Computed values

Q: What does transition-state theory on HSE06-D3(BJ)//r2SCAN+rVV10 give for H2O adsorbed on a full inhibitor layer of trichloro(propyl)silane (bound by Si(nPr)Cl3 + H* → SiC3H7Cl2* + HCl; 2.5 per nm²) on amorphous HfO2 surface with an OH density of 6.7 nm⁻² (1.19 nm² cell) (remark: r2SCAN+rVV10 missed its lab check on layers' densities and losses; one patch of a glass that a learned potential made)?
A: The E_a(molecular desorption, 250 °C) in the Arrhenius rate law is 0.58 eV, the decadic logarithm of the molecular desorption rate constant in s⁻¹ at 150 °C is 9.0, the decadic logarithm of the molecular desorption rate constant in s⁻¹ at 250 °C is 10.3, the decadic logarithm of the molecular desorption rate constant in s⁻¹ at 350 °C is 11.2 and the decadic logarithm of the molecular desorption rate constant in s⁻¹ at 450 °C is 11.8.

Task: estimate the r²SCAN result for a F–F defect pair (F_O–F_i) in alpha-quartz SiO2 (charge 0) (remark: such values missed their lab check; the frozen core may make Si's shifts 10 to 20% too large).
Answer: initial-state Si 2p BE shift vs. pristine bulk (one atom, 0.6 Å from defect center) 0.15 eV, initial-state Si 2p BE shift vs. pristine bulk (one atom, 3.3 Å from defect center) 0.27 eV, initial-state Si 2p BE shift vs. pristine bulk (one atom, 4.3 Å from defect center) -0.04 eV, initial-state Si 2p BE shift vs. pristine bulk (one atom, 4.8 Å from defect center) 0.00 eV and initial-state Si 2p BE shift vs. pristine bulk (one atom, 4.9 Å from defect center) -0.17 eV

Q: What does r2SCAN with semicore states give for an O atom (bonded to 3 In at 2.09 to 2.17 Å) in amorphous 4:1:1 indium-gallium-zinc oxide (defect-free, quenched sample 4) (remark: such values missed their lab check; a learned potential made the glass)?
A: The ¹⁷O C_Q is -3.64 MHz.

Task: estimate the LAK on r2SCAN geometries result for an O atom (bonded to 3 In and 1 Zn at 2.02 to 2.20 Å) in amorphous In-Ga-Zn oxide (In:Ga:Zn = 5:1:3) (defect-free, quenched sample 3) (remark: such values missed their lab check; a learned potential made the glass).
Answer: ¹⁷O C_Q 2.64 MHz

Q: What does HSE06 give for an S atom at an interstitial site inside a suspended 1T-HfS2 monolayer (remark: a further charge may be stable)?
A: The single stable charge state is 0.00 e.

Q: What does r²SCAN give for a Zn atom (bonded to 3 O; to 4 O without the defect; 2.24 Å from the defect) at an O vacancy (charge 0; the missing O was bonded to 1 In, 1 Ga and 1 Zn; nearest metals Ga at 1.5 Å, In at 1.9 Å, Zn at 2.2 Å, Ga at 3.3 Å and Ga at 3.4 Å) in amorphous InGaZnO4 of low density (4.75 g/cm³) (remark: such values missed their lab check; a learned potential made the glass)?
A: The electric quadrupole interaction constant C_Q(⁶⁷Zn) is 50.2 MHz and the asymmetry η_Q of the quadrupole coupling tensor is 0.56.

Task: estimate the optB88-vdW//rev-vdW-DF2 result for SiBr3CH3* on Si-terminated t-WSi2(112) (remark: the same calculation in rev-vdW-DF2 missed its lab check on binding energies).
Answer: harmonic-oscillator adsorption free energy at 10 Pa, 200 °C 0.66 eV, harmonic-oscillator adsorption free energy at 10 Pa, 300 °C 0.92 eV and harmonic-oscillator adsorption free energy at 10 Pa, 400 °C 1.17 eV

Task: estimate the PBE0-D3(BJ) result for gaseous SnMe3F.
Answer: central-atom-to-ligand Sn-C distance 2.132 Å, central-atom-to-ligand Sn-F distance 1.945 Å, q_IAO of the central Sn 1.47 e and Bader charge of the central Sn atom 1.84 e